crystal; space group; case; functional; remark; result
hexagonal InFeO3; P63/mmc; at 3 GPa; r²SCAN; not the ground state; total magnetic moment per atom 1.0 μB per atom
Pt₄Si; I4/m; -; r²SCAN; -; ΔEf -0.2 eV/atom
MgHf₂C; R3m; -; r²SCAN; -; "mean density of states in a window of roughly ±0.2 eV centred on EF 0.569 states/eV per atom; mean Fermi speed 3.714 10⁵ m/s; direction-averaged Drude plasma frequency 3.983 eV; in-plane Drude plasma frequency 4.546 eV; free-carrier plasma energy in the c direction 2.501 eV; directionally averaged resistivity–mean free path product 15.15 10⁻¹⁶ Ω m²"
Mn₃Co₄Ge; I4/mmm; (100) plane strained biaxially by -0.8%; HSE; -; "mean density of states in a window of roughly ±0.2 eV centred on EF 0.343 states/eV per atom; spin polarization P close to the Fermi level -21.23 %; largest local spin magnetic moment μ_spin 3.827 μB"
caesium nitrite (CsNO₂); C2; -; DD-r2SCANH; -; calculated bandgap 7.5 eV
Ga2AlBAs4; P3m1; -; HSE; -; "second-order elastic constant C13 35.72 GPa; second-order elastic constant C33 203.8 GPa; second-order elastic constant C44 43.25 GPa; Poisson's ratio (Voigt–Reuss–Hill average) 0.238; Vickers hardness HV from an empirical formula 7.833 GPa; speed of sound (longitudinal, polycrystalline) 5.598 km s⁻¹"
ScAgSe₂; R3m; -1.5% [0001] uniaxial strain; LDA (VWN); -; calculated bandgap 0.8 eV
indium gallium zinc oxide (InGaZnO₄); R3m; +1% [0001] uniaxial strain; GGA-PBEsol; -; V/N 12 Å^3/atom